Calculated properties

a Si dangling bond (backed by three Si) with B in place of the Si near the interface of HfSiO4 on Si(001), 0.6 Å into the Si from interface 2, the lower (001) face of Si against HfSiO4 by DFT-r2SCAN (remark: one site in one model; not checked against measurements) → passivation reaction energy (negative if exothermic) exchanging atoms with α-rhombohedral B and Si (Fermi level at mid-gap of Si) 0.44 eV